First-principles data

gas-phase reaction Ta(CH₃O)₂(OH)₃ + H₂O → Ta(CH₃O)(OH)₄ + CH₃OH / CCSD(T)//ωB97X-D3(BJ) (remark: the same calculation in ωB97M-V missed its lab check on transition metals' reaction enthalpies) / ΔH_r(T = 298 K): 17.7 kJ/mol
RhH(PF₃)₃ + HI → RhH₂I(PF₃)₃ (gas phase, oxidative addition) / PBE0-D3(BJ)//ωB97X-D3(BJ) (remark: the same calculation in ωB97M-V missed its lab check on transition metals' reaction enthalpies) / ΔH_r(T = 298 K): -113.8 kJ/mol
the gas-phase protolysis BCl2F + HF → BClF2 + HCl / CCSD(T)//ωB97X-D3(BJ) / ΔH_r(T = 298 K): -65.0 kJ/mol
gas-phase formation of MoO(SiHCl₂)Cl₂ and HCl from MoOCl₃ and SiH₂Cl₂ by silylation / PBE0-D3(BJ)//ωB97X-D3(BJ) (remark: not checked against measurements) / ΔH_r(T = 298 K): 52.9 kJ/mol
gas-phase insertion WH2Cp2 + SiHCl → WH(SiH2Cl)Cp2 / ωB97M-V//ωB97X-D3(BJ) (remark: this method missed its lab check on transition metals' reaction enthalpies) / ΔH_r(T = 298 K): -241.9 kJ/mol / molar Gibbs energy change on reaction at 100 °C and a pressure of 1 bar: -175.3 kJ/mol / molar Gibbs energy change on reaction at 200 °C and a pressure of 1 bar: -156.8 kJ/mol / molar Gibbs energy change on reaction at 300 °C and a pressure of 1 bar: -138.3 kJ/mol / molar Gibbs energy change on reaction at 400 °C and a pressure of 1 bar: -119.9 kJ/mol
WBr₅ + SiCl₂ → W(SiBrCl₂)Br₄ (insertion, gas phase) / ωB97M-V//ωB97X-D3(BJ) (remark: this method missed its lab check on transition metals' reaction enthalpies; strong spin-orbit coupling is left out; the bond is only partly broken in the product) / ΔH_r(T = 298 K): -157.0 kJ/mol / molar Gibbs energy change on reaction at 100 °C and a pressure of 1 bar: -86.2 kJ/mol / molar Gibbs energy change on reaction at 200 °C and a pressure of 1 bar: -66.5 kJ/mol / molar Gibbs energy change on reaction at 300 °C and a pressure of 1 bar: -46.9 kJ/mol / molar Gibbs energy change on reaction at 400 °C and a pressure of 1 bar: -27.3 kJ/mol
the gas-phase oxidative addition NbCp(CO)3 + H2O → NbHCp(OH)(CO)3 / PW6B95-D3(BJ)//ωB97X-D3(BJ) (remark: the same calculation in ωB97M-V missed its lab check on transition metals' reaction enthalpies) / ΔH_r(T = 298 K): -65.7 kJ/mol
the gas-phase silylation Ta(N(CH3)2)5 + Si2H6 → Ta(N(CH3)2)4(SiH3) + SiH3N(CH3)2 / PW6B95-D3(BJ)//ωB97X-D3(BJ) (remark: not checked against measurements) / ΔH_r(T = 298 K): 17.1 kJ/mol
protonolysis channel of the gas-phase VCl₄ + HN(CH₃)₂ reaction leading to V(N(CH₃)₂)Cl₃ + HCl / PW6B95-D3(BJ)//ωB97X-D3(BJ) (remark: the same calculation in ωB97M-V missed its lab check on transition metals' reaction enthalpies) / ΔH_r(T = 298 K): -13.3 kJ/mol
the gas-phase oxidative addition IrCl(CO)3 + CH3CH2I → Ir(C2H5)ClI(CO)3 / r2SCAN-D4//ωB97X-D3(BJ) (remark: the same calculation in ωB97M-V missed its lab check on transition metals' reaction enthalpies) / ΔH_r(T = 298 K): -50.7 kJ/mol
gas-phase reaction SiH₂I₂ + PH₃ → PH₂SiH₂I + HI / PW6B95-D3(BJ)//ωB97X-D3(BJ) / ΔH_r(T = 298 K): 54.5 kJ/mol
ligand redistribution HfCl₄(g) + In(CH₃)₃(g) → Hf(CH₃)Cl₃(g) + In(CH₃)₂Cl(g) / CCSD(T)//ωB97X-D3(BJ) (remark: not checked against measurements) / ΔH_r(T = 298 K): 26.1 kJ/mol
protonolysis channel of the gas-phase TaI₅ + CH₃CH(CH₃)OH reaction leading to Ta(CH₃CH(CH₃)O)I4 + HI / ωB97M-V//ωB97X-D3(BJ) (remark: this method missed its lab check on transition metals' reaction enthalpies) / ΔH_r(T = 298 K): -74.2 kJ/mol / molar Gibbs energy change on reaction at 100 °C and a pressure of 1 bar: -65.7 kJ/mol / molar Gibbs energy change on reaction at 200 °C and a pressure of 1 bar: -63.0 kJ/mol / molar Gibbs energy change on reaction at 300 °C and a pressure of 1 bar: -60.3 kJ/mol / molar Gibbs energy change on reaction at 400 °C and a pressure of 1 bar: -57.6 kJ/mol
the gas-phase protolysis Pt(CH3O)Cl(CO)2 + CH3OH → Pt(CH3O)2(CO)2 + HCl / PW6B95-D3(BJ)//ωB97X-D3(BJ) (remark: the same calculation in ωB97M-V missed its lab check on transition metals' reaction enthalpies) / ΔH_r(T = 298 K): 81.8 kJ/mol
the gas-phase protolysis TaF5 + CH3C(O)OH → Ta(CH3C(O)O)F4 + HF / PW6B95-D3(BJ)//ωB97X-D3(BJ) (remark: the same calculation in ωB97M-V missed its lab check on transition metals' reaction enthalpies) / ΔH_r(T = 298 K): -15.4 kJ/mol
gas-phase protolysis RuCp2 + CH3C(O)OH → Ru(CH3C(O)O)Cp + CpH / PW6B95-D3(BJ)//ωB97X-D3(BJ) (remark: the same calculation in ωB97M-V missed its lab check on transition metals' reaction enthalpies) / ΔH_r(T = 298 K): 196.5 kJ/mol